Calculated properties

PBEsol ΔSCF on r²SCAN+rVV10 geometries predicts that a surface Hf atom (bonded to 5 O and H, and to C of the adsorbate; 0.8 Å below the adsorbate-free surface's top heavy atom) beside intact adsorbed AlEt3 on pristine monoclinic HfO₂(001) (at a coverage of 0.95/nm²) (remark: its lab check passed, but had no case like this; the surface is metastable, as it has a lower form; at best metastable, as a reacted form is lower; less sure for a transition metal in a compound) has a Hf 4f7/2 chemical shift referenced to the substrate's own Hf 4f7/2 line of 0.05 eV.